Simulation summary

compound  system  theory  remark  result
the reaction Al(CH3CH(CH2)CH3)2(iPr-amd)* → Al(CH3CH(CH2)CH3)2* + iPr-amd* on Al/Ni-terminated NiAl(110)  iPr-amd: N,N'-diisopropylacetamidinate  harmonic transition-state theory on rev-vdW-DF2  this method missed its lab check on barriers; a much lower path may exist; only an estimate, as no saddle converged  200 °C forward rate constant, log10(k/s⁻¹) -4.4; 300 °C forward rate constant, log10(k/s⁻¹) -1.7; 400 °C forward rate constant, log10(k/s⁻¹) 0.2; lg(k_rev/s⁻¹) at 300 °C, site-normalised, unit coverages -4.7; log10 of the reaction probability per gas-surface collision at 300 °C -11.3
the reaction CH3CH(CH2)NCHCNC(CH2)CH2* + O* → CH3CH(CH)NCHCNC(CH2)CH2* + OH* on Ni(111)  -  harmonic transition-state theory on rev-vdW-DF2  this method missed its lab check on barriers  log10 k_fwd (s⁻¹ per site, unit coverages) at 200 °C 2.5; log10 k_fwd (s⁻¹ per site, unit coverages) at 300 °C 4.4; log10 k_fwd (s⁻¹ per site, unit coverages) at 400 °C 5.7; lg(k_rev/s⁻¹) at 300 °C, site-normalised, unit coverages 4.2
the reaction CH3CHO* + O* → CH2CHO* + OH* on Mo(110)  -  harmonic transition-state theory on RPBE//rev-vdW-DF2  -  log10 k_fwd (s⁻¹ per site, unit coverages) at 200 °C -2.7; log10 k_fwd (s⁻¹ per site, unit coverages) at 300 °C -0.1; log10 k_fwd (s⁻¹ per site, unit coverages) at 400 °C 1.8; lg(k_rev/s⁻¹) at 300 °C, site-normalised, unit coverages 6.9
surface reaction CHCHCHCHC_ads → CHCHCHC_ads + CH_ads over Ir(111)  -  harmonic transition-state theory on RPBE//rev-vdW-DF2  -  200 °C forward rate constant, log10(k/s⁻¹) 2.8; 300 °C forward rate constant, log10(k/s⁻¹) 4.7; 400 °C forward rate constant, log10(k/s⁻¹) 6.0; lg(k_rev/s⁻¹) at 300 °C, site-normalised, unit coverages 3.3
CF₂C(O)O(ads) → CFC(O)O(ads) + F(ads) on the Cu(111) surface  -  harmonic transition-state theory on rev-vdW-DF2  this method missed its lab check on barriers  200 °C forward rate constant, log10(k/s⁻¹) 6.2; 300 °C forward rate constant, log10(k/s⁻¹) 7.5; 400 °C forward rate constant, log10(k/s⁻¹) 8.4; lg(k_rev/s⁻¹) at 300 °C, site-normalised, unit coverages 7.6
splitting of adsorbed SiClCH₃ into adsorbed SiCH₃ and one chlorine adatom on the silicon-terminated (210) face of TiSi (axis lengths b < c < a)  -  harmonic transition-state theory on optB88-vdW//rev-vdW-DF2  the same calculation in rev-vdW-DF2 missed its lab check on barriers  200 °C forward rate constant, log10(k/s⁻¹) 10.4; 300 °C forward rate constant, log10(k/s⁻¹) 10.8; 400 °C forward rate constant, log10(k/s⁻¹) 11.1; lg(k_rev/s⁻¹) at 300 °C, site-normalised, unit coverages 12.1
reaction Al(MeCp)Cl* → Al(MeCp)* + Cl* on Al/Sc-terminated Al3Sc(111)  -  harmonic transition-state theory on r2SCAN+rVV10//rev-vdW-DF2  the same calculation in rev-vdW-DF2 missed its lab check on barriers  200 °C forward rate constant, log10(k/s⁻¹) 12.1; 300 °C forward rate constant, log10(k/s⁻¹) 12.2; 400 °C forward rate constant, log10(k/s⁻¹) 12.3; lg(k_rev/s⁻¹) at 300 °C, site-normalised, unit coverages 9.7
the reaction Ru(tmm)(CO)3* + O* → Ru(tmm)(CO)2* + CO2* on Ru(0001) precovered with 10.1 O per nm²  1.59 nm² cell, tmm: trimethylenemethane  harmonic transition-state theory on r2SCAN+rVV10//rev-vdW-DF2  the same calculation in rev-vdW-DF2 missed its lab check on clean surfaces' barriers; the barrier may be far too high, as the path may not begin at the reactant's lowest pose; the barrier may be too low, as DFT didn't follow the whole path; DFT didn't follow the whole path; may be too fast, as any rise to the separated fragments isn't counted  log10 k_fwd (s⁻¹ per site, unit coverages) at 200 °C -7.0; log10 k_fwd (s⁻¹ per site, unit coverages) at 300 °C -3.5; log10 k_fwd (s⁻¹ per site, unit coverages) at 400 °C -1.0
Co(CH₂CHCH₂)(CO)₃(a) → Co(CH₂CHCH₂)(CO)₂(a) + CO(a), CoSi(100), Co/Si termination  -  harmonic transition-state theory on optB88-vdW//rev-vdW-DF2  the same calculation in rev-vdW-DF2 missed its lab check on barriers  200 °C forward rate constant, log10(k/s⁻¹) 10.9; 300 °C forward rate constant, log10(k/s⁻¹) 11.4; 400 °C forward rate constant, log10(k/s⁻¹) 11.7; lg(k_rev/s⁻¹) at 300 °C, site-normalised, unit coverages -6.8; log10 of the reaction probability per gas-surface collision at 300 °C 0.0
dissociation of adsorbed Al(CH₃)₂Cl into Al(CH₃)₂* and Cl* on Al-terminated RuAl(100)  -  harmonic transition-state theory on rev-vdW-DF2  this method missed its lab check on barriers  200 °C forward rate constant, log10(k/s⁻¹) 7.4; 300 °C forward rate constant, log10(k/s⁻¹) 8.4; 400 °C forward rate constant, log10(k/s⁻¹) 9.1; lg(k_rev/s⁻¹) at 300 °C, site-normalised, unit coverages 11.9; log10 of the reaction probability per gas-surface collision at 300 °C 0.0
reaction Al(CH3CH(CH2)CH3)3* → Al(CH3CH(CH2)CH3)2* + CH3CH(CH2)CH3* on Al-terminated Al3Ti(110)  -  harmonic transition-state theory on r2SCAN+rVV10//rev-vdW-DF2  the same calculation in rev-vdW-DF2 missed its lab check on barriers  200 °C forward rate constant, log10(k/s⁻¹) 12.2; 300 °C forward rate constant, log10(k/s⁻¹) 12.3; 400 °C forward rate constant, log10(k/s⁻¹) 12.3; lg(k_rev/s⁻¹) at 300 °C, site-normalised, unit coverages 7.7; log10 of the reaction probability per gas-surface collision at 300 °C 0.0
elementary step CH₂C* → CH₂* + C* on the Mo/N termination of β-Mo₂N(001)  -  harmonic transition-state theory on rev-vdW-DF2  this method missed its lab check on barriers  200 °C forward rate constant, log10(k/s⁻¹) 0.8; 300 °C forward rate constant, log10(k/s⁻¹) 3.0; 400 °C forward rate constant, log10(k/s⁻¹) 4.5; lg(k_rev/s⁻¹) at 300 °C, site-normalised, unit coverages 0.0
loss of Br from Al(CH₃CH(CH₂)CH₃)3Br* to form Al(CH₃CH(CH₂)CH₃)3* + Br* on the Al-terminated (110) facet of γ-phase TiAl  -  harmonic transition-state theory on rev-vdW-DF2  this method missed its lab check on barriers; only an estimate, as no saddle converged  200 °C forward rate constant, log10(k/s⁻¹) 9.2; 300 °C forward rate constant, log10(k/s⁻¹) 9.9; 400 °C forward rate constant, log10(k/s⁻¹) 10.4; lg(k_rev/s⁻¹) at 300 °C, site-normalised, unit coverages 11.8
dissociation of adsorbed AlF₂I into AlF₂* and I* on Al-terminated Al₃Ta(110)  -  harmonic transition-state theory on rev-vdW-DF2  this method missed its lab check on barriers  200 °C forward rate constant, log10(k/s⁻¹) 7.0; 300 °C forward rate constant, log10(k/s⁻¹) 8.1; 400 °C forward rate constant, log10(k/s⁻¹) 8.8; lg(k_rev/s⁻¹) at 300 °C, site-normalised, unit coverages 11.8; log10 of the reaction probability per gas-surface collision at 300 °C 0.0
the reaction Rh(CH2CHCH2)* → Rh* + CH2CHCH2* on Si-terminated MnP-type RhSi(011) (axes b < a < c)  -  harmonic transition-state theory on rev-vdW-DF2  this method missed its lab check on barriers; no saddle was found on the path  200 °C forward rate constant, log10(k/s⁻¹) 1.8; 300 °C forward rate constant, log10(k/s⁻¹) 3.8; 400 °C forward rate constant, log10(k/s⁻¹) 5.1; lg(k_rev/s⁻¹) at 300 °C, site-normalised, unit coverages 10.7
reaction N₂H₄* + Cl* → NH₂NH* + HCl* on Rh(111) precovered with 4.0 Cl per nm²  1.01 nm² cell  harmonic transition-state theory on rev-vdW-DF2  this method missed its lab check on clean surfaces' barriers  log10 k_fwd (s⁻¹ per site, unit coverages) at 200 °C 1.5; log10 k_fwd (s⁻¹ per site, unit coverages) at 300 °C 3.7; log10 k_fwd (s⁻¹ per site, unit coverages) at 400 °C 5.3
the reaction CH2NH2* → CH2* + NH2* on Al/Rh-terminated RhAl(110)  -  harmonic transition-state theory on r2SCAN+rVV10//rev-vdW-DF2  the same calculation in rev-vdW-DF2 missed its lab check on barriers  200 °C forward rate constant, log10(k/s⁻¹) 1.8; 300 °C forward rate constant, log10(k/s⁻¹) 3.9; 400 °C forward rate constant, log10(k/s⁻¹) 5.3; lg(k_rev/s⁻¹) at 300 °C, site-normalised, unit coverages 3.5
Ta(NH₃)I₄*-to-Ta(NH₂)(HI)I₃* step on an ε-TaN(101̄1) slab terminated by N atoms  -  harmonic transition-state theory on rev-vdW-DF2  this method missed its lab check on barriers; only an estimate, as no saddle converged  200 °C forward rate constant, log10(k/s⁻¹) -5.7; 300 °C forward rate constant, log10(k/s⁻¹) -2.4; 400 °C forward rate constant, log10(k/s⁻¹) 0.0; decadic logarithm of the backward rate coefficient in s⁻¹ at 300 °C 6.1
conversion of adsorbed Ti(NH₃)F₄ to adsorbed Ti(NH₂)(HF)F₃ on the N/Ti-terminated TiN(100) surface  -  harmonic transition-state theory on RPBE//rev-vdW-DF2  -  200 °C forward rate constant, log10(k/s⁻¹) -3.2; 300 °C forward rate constant, log10(k/s⁻¹) -0.4; 400 °C forward rate constant, log10(k/s⁻¹) 1.5; decadic logarithm of the backward rate coefficient in s⁻¹ at 300 °C 12.1
step in which adsorbed CH₃CH(CH₃)NC(CH₃)(O)NCH(CH₃)CH₃ and adsorbed O react to give adsorbed CH₃CH(CH₃)NC(CH₃)(O)NC(CH₃)CH₃ and adsorbed OH on Co(0001)  -  harmonic transition-state theory on r2SCAN+rVV10//rev-vdW-DF2  the same calculation in rev-vdW-DF2 missed its lab check on barriers; its magnetic state may differ from rev-vdW-DF2's  log10 k_fwd (s⁻¹ per site, unit coverages) at 200 °C -0.9; log10 k_fwd (s⁻¹ per site, unit coverages) at 300 °C 1.5; log10 k_fwd (s⁻¹ per site, unit coverages) at 400 °C 3.2; lg(k_rev/s⁻¹) at 300 °C, site-normalised, unit coverages 0.8
the reaction CH3CNCH2* → CH3CNCH* + H* on Ni-terminated δ-Ni2Si(100) (axes b < a < c)  -  harmonic transition-state theory on rev-vdW-DF2  this method missed its lab check on barriers  200 °C forward rate constant, log10(k/s⁻¹) 5.5; 300 °C forward rate constant, log10(k/s⁻¹) 6.9; 400 °C forward rate constant, log10(k/s⁻¹) 7.8; lg(k_rev/s⁻¹) at 300 °C, site-normalised, unit coverages 9.4
reaction OH* → H* + O* on Si-terminated tetragonal MoSi2(112) precovered with 7.3 O per nm²  1.24 nm² cell  harmonic transition-state theory on r2SCAN+rVV10//rev-vdW-DF2  the same calculation in rev-vdW-DF2 missed its lab check on clean surfaces' barriers; the surface itself rearranges; the layer rearranges into a lower form than its reference; the layer has a lower arrangement that the search missed; counts from the reactant's rearranged layer; may include a further rebuilding of the surface  200 °C forward rate constant, log10(k/s⁻¹) 8.5; 300 °C forward rate constant, log10(k/s⁻¹) 9.3; 400 °C forward rate constant, log10(k/s⁻¹) 9.8; lg(k_rev/s⁻¹) at 300 °C, site-normalised, unit coverages -1.9
reaction iPr-dad* → CH3CH(CH3)NCHCNCH(CH3)CH3* + H* on Si-terminated NiSi2(111)  iPr-dad: 1,4-diisopropyl-1,4-diazabutadiene  harmonic transition-state theory on rev-vdW-DF2  this method missed its lab check on barriers  200 °C forward rate constant, log10(k/s⁻¹) 2.0; 300 °C forward rate constant, log10(k/s⁻¹) 4.0; 400 °C forward rate constant, log10(k/s⁻¹) 5.3; lg(k_rev/s⁻¹) at 300 °C, site-normalised, unit coverages 7.4; log10 of the reaction probability per gas-surface collision at 300 °C 0.0
SiH₃(a) → SiH₂(a) + H(a) on the Si-terminated (112) face of the tetragonal polymorph of WSi₂  -  harmonic transition-state theory on r2SCAN+rVV10//rev-vdW-DF2  the same calculation in rev-vdW-DF2 missed its lab check on barriers; no saddle, as the path falls straight to the products  200 °C forward rate constant, log10(k/s⁻¹) 9.8; 300 °C forward rate constant, log10(k/s⁻¹) 10.0; 400 °C forward rate constant, log10(k/s⁻¹) 10.2; lg(k_rev/s⁻¹) at 300 °C, site-normalised, unit coverages 6.0
dissociation of adsorbed MoO₂Cl into MoOCl* and O* on Si-terminated Mo₅Si₃(110)  -  harmonic transition-state theory on optB88-vdW//rev-vdW-DF2  the same calculation in rev-vdW-DF2 missed its lab check on barriers; the saddle has no imaginary mode on a rigid slab  200 °C forward rate constant, log10(k/s⁻¹) 10.1; 300 °C forward rate constant, log10(k/s⁻¹) 10.8; 400 °C forward rate constant, log10(k/s⁻¹) 11.2; lg(k_rev/s⁻¹) at 300 °C, site-normalised, unit coverages 7.5
reaction TiCp2* → Ti(Cp)* + (Cp)* on Si-terminated C54-TiSi2(111)  -  harmonic transition-state theory on r2SCAN+rVV10//rev-vdW-DF2  the same calculation in rev-vdW-DF2 missed its lab check on barriers; DFT didn't follow the whole path  200 °C forward rate constant, log10(k/s⁻¹) 1.5; 300 °C forward rate constant, log10(k/s⁻¹) 3.4; 400 °C forward rate constant, log10(k/s⁻¹) 4.7
CCNC(a) → C2(a) + CN(a), CoAl(110), Al/Co termination  -  harmonic transition-state theory on r2SCAN+rVV10//rev-vdW-DF2  the same calculation in rev-vdW-DF2 missed its lab check on barriers; the slab's lower magnetic state isn't used  200 °C forward rate constant, log10(k/s⁻¹) 3.8; 300 °C forward rate constant, log10(k/s⁻¹) 5.3; 400 °C forward rate constant, log10(k/s⁻¹) 6.4
surface reaction HfHN_ads → HfH_ads + N_ads on HfN(100) terminated by both Hf and N atoms  -  harmonic transition-state theory on optB88-vdW//rev-vdW-DF2  the same calculation in rev-vdW-DF2 missed its lab check on barriers; the program warned about an electronic state; the saddle has no imaginary mode on a rigid slab  200 °C forward rate constant, log10(k/s⁻¹) -17.0; 300 °C forward rate constant, log10(k/s⁻¹) -11.9; 400 °C forward rate constant, log10(k/s⁻¹) -8.3; lg(k_rev/s⁻¹) at 300 °C, site-normalised, unit coverages 12.8
the reaction NbI2* → NbI* + I* on Si-terminated NbSi2(10-12)  -  harmonic transition-state theory on rev-vdW-DF2  this method missed its lab check on barriers; the surface itself rearranges  200 °C forward rate constant, log10(k/s⁻¹) 8.4; 300 °C forward rate constant, log10(k/s⁻¹) 9.2; 400 °C forward rate constant, log10(k/s⁻¹) 9.7
reaction Pt(cyclo[CH2CH2CHCHCH2CHCHCH])(CH3)2* → Pt(CH3)2* + cyclo[CH2CH2CHCHCH2CHCHCH]* on Si-terminated PtSi(011) (axes b < a < c)  -  harmonic transition-state theory on RPBE//rev-vdW-DF2  the saddle is mainly another motion than the bond's breaking  200 °C forward rate constant, log10(k/s⁻¹) 3.3; 300 °C forward rate constant, log10(k/s⁻¹) 5.1; 400 °C forward rate constant, log10(k/s⁻¹) 6.3
reaction SiH* → H* + Si* on Ni/Si-terminated NiSi(010) (axes b < a < c)  -  harmonic transition-state theory on r2SCAN+rVV10//rev-vdW-DF2  the same calculation in rev-vdW-DF2 missed its lab check on barriers  200 °C forward rate constant, log10(k/s⁻¹) 11.9; 300 °C forward rate constant, log10(k/s⁻¹) 12.0; 400 °C forward rate constant, log10(k/s⁻¹) 12.1; lg(k_rev/s⁻¹) at 300 °C, site-normalised, unit coverages 10.3
the reaction SiI* + H* → HI* + Si* on Si-terminated TaSi2(10-12)  -  harmonic transition-state theory on RPBE//rev-vdW-DF2  the saddle is mainly another motion than the bond's breaking  log10 k_fwd (s⁻¹ per site, unit coverages) at 200 °C -3.8; log10 k_fwd (s⁻¹ per site, unit coverages) at 300 °C -0.6; log10 k_fwd (s⁻¹ per site, unit coverages) at 400 °C 1.6; lg(k_rev/s⁻¹) at 300 °C, site-normalised, unit coverages 9.0